First-principles data

Compound  System  Method  Peak magnitude of the restoring force acting on the Mo recoil [eV/Å]  Outward z-displacement of Mo at max. force [Å]  Angle between the flight direction and the surface normal as the Mo comes clear [degrees]  E_kin,∥(Mo) on clearing the surface [eV]  Kinetic energy of the substrate when Mo clears the surface [eV]  Greatest atomic displacement in the substrate at the instant the recoiling Mo escapes [Å]
molybdenum (100) (clean starting surface, added fluorine coverage 2.5 nm⁻²)  recoil ejection of Mo from the surface, outward kick perpendicular to the surface on the Mo atom (9 Mo-Mo plus 1 Mo-F surface bonds, 1.70 Å below the top atom), 0.79 nm² supercell at 0 K, one trajectory after 7.291 eV recoil  r2SCAN molecular dynamics  5.25  0.55  34  0.12  0.44  2.94